Co2Sc (P63/mmc), (10-10) facet, 4.1-Å-thick slab / HSE / work function 2.99 eV
Rh5Ni2 (I4/mmm), neutral Ni-on-Rh antisite (site 3 of 3), 35-atom cell / GGA-PBEsol / density of states within about 0.4 eV of the Fermi level 1.582 states/eV per atom / spin polarisation near the Fermi level -9.83 % / net spin moment of the cell 6.059 μB / largest spin moment on one atom 0.456 μB
Y4SiSe3 (I4/mmm), neutral Si-on-Se antisite defect (site 2 of 2), calculated in a cell of 32 atoms / r2SCAN+SOC / density of states within about 0.4 eV of the Fermi level 0.283 states/eV per atom
WMoRh2 (Pmm2), neutral W vacancy, 32-atom cell, from the pure elements / HSE (remark: doubtful: it includes the strain energy of another functional's geometry) / defect formation energy 3.20 eV
Hf2Pd3In (P-3m1), Cd substituting for In, 1 in 6 / r2SCAN+SOC (remark: doubtful: it includes the strain energy of another functional's geometry) / substitution energy 0.38 eV
PbSn2HgTe4 (Pmmm), Au substituting for Sn, 1 in 8 / r²SCAN (remark: doubtful: the cells may differ in a second way, such as a distortion that only some of them made, so their differences needn't come from the stated change) / mean distance from the doped site to its 6 nearest neighbours 3.081 Å
K2HTiF7 (P21/m), vanadium replacing Ti, substituted fraction x = 1/4 / GGA-PBEsol / net spin moment of the cell 1 μB / largest spin moment on one atom 0.802 μB
PbBrI (Pnma), (001) surface, 10.6 Å film / PBEsol+D3(BJ) / electron affinity 4.00 eV
GaMnCu2Se4 (I-42m), neutral Mn monovacancy, calculated in a cell of 32 atoms / r²SCAN / density of states within about 0.4 eV of the Fermi level 0.483 states/eV per atom / spin polarisation near the Fermi level 35.77 % / net spin moment of the cell 9.928 μB / largest spin moment on one atom 4.131 μB
CuPt2Y (I4/mmm), (100) facet, 6.1-Å-thick slab / HSE03 (remark: doubtful: it includes the strain energy of another functional's geometry) / surface energy 1.51 J/m2
In2Ni6C (Fm-3m), (111) facet, 4.3-Å-thick slab / DFT-LDA / work function 5.08 eV
Pt12FeV3 (P4/mmm), Au replacing Pt (site 2 of 5), 4.17% Au-doped / GGA-PBEsol / lattice constant a 3.871 Å / lattice constant c 15.49 Å / mean distance from the doped site to its 12 nearest neighbours 2.759 Å / change in volume per atom 0.437 %